Mg3ZnO4 in Pm-3m (-1.2% uniaxial strain along [111]) was studied in RPBE, where its theoretical band gap equals 2.24 eV. Within PET-OMAD-S (machine-learned potential), PdNiGeSi in Pmn21, no. 31 is found to have a volume of 13.9 Å³/atom. perovskite YCrO3 (ε_biax = -1% in the (100) plane) was studied in PBEsol (remark: not the ground state), where its theoretical band gap equals 1.05 eV. Within SevenNet-l3i5 (machine-learned potential), Al2BN3 in P63mc, no. 186 is found to have a volume of 9.1 Å³/atom. Within r²SCAN, ZrV in Cmmm (remark: doubtful) is found to have a volume of 18.9 Å³/atom. Within PBE, Ga2AlPAs2 in P3m1 (+1.2% uniaxial strain along [0001]) (remark: doubtful) is found to have a static dielectric constant of 13.9. CoPd2Si6 in I4/mmm, no. 139 was studied in PBEsol, where its density equals 5.588 g/cm³, its mean distance to the nearest neighbour equals 2.389 Å, its lattice constant a equals 3.812 Å, its lattice constant c equals 18.01 Å and its mean distance from the Pd site to its 8 nearest neighbours equals 2.487 Å. Within PET-OMat-S (machine-learned potential), Rb2AgSb in Cmcm, no. 63 (ε_biax = +1.6% in the (100) plane) is found to have an energy relative to the unstrained cell of 2.213 meV/atom and a mean in-plane stress, positive in tension of 0.554 GPa. GeSi3O8 in Fmm2 (at 3 GPa) was studied in PBEsol, where its theoretical smallest direct gap equals 4.933 eV. Within GLLB-SC, ZrSiC2 in P63mc, no. 186 (ε_biax = -2% in the (0001) plane) is found to have an electron effective mass of 0.52 m_e. Within PBE+D3(BJ), TaWS3Te in P3m1, no. 156 is found to have a volume of 19.6 Å³/atom. Within PBE, Sr2TiPbO6 in P4/mmm, no. 123 is found to have a lowest optical phonon at the zone centre (negative if imaginary) of -259.1 cm⁻¹. LiAgCl2 in P3m1, no. 156 was studied in PBE, where its electron effective mass equals 0.42 m_e. Cr2C in P-31m, no. 162 was studied in PBE, where its density of states within about 0.2 eV of the Fermi level equals 0.995 states/eV per atom. Pb4S3Se in R-3m was studied in PBE0, where its theoretical band gap equals 1.47 eV. Sr3CoNiO6 in R-3c, no. 167 was studied in PBE+U, where its formation energy equals -2.30 eV/atom.